Calculations on Ca2HfO4 (Pbca) (at 600 K) with r2SCAN yield a 50% quantile of the κL-weighted phonon frequency distribution of 67 cm^-1 and a 90% quantile of the κL-weighted phonon frequency distribution of 243 cm^-1.
With r2SCAN, we obtain for monoclinic RbV5S8 (Cm) (300 K) a 50% quantile of the κL-weighted phonon frequency distribution of 54 cm^-1 and a 90% quantile of the κL-weighted phonon frequency distribution of 140 cm^-1.
With r²SCAN+rVV10, we obtain for monoclinic Ba6Te2Se3S (C2/m) (300 K) a 50% quantile of the κL-weighted phonon frequency distribution of 38 cm^-1 and a 90% quantile of the κL-weighted phonon frequency distribution of 81 cm^-1.
With r2SCAN, we obtain for Ti3P-type Nb3Si (P42/n) (at 300 K) a 50% quantile of the κL-weighted phonon frequency distribution of 68 cm^-1 and a 90% quantile of the κL-weighted phonon frequency distribution of 133 cm^-1.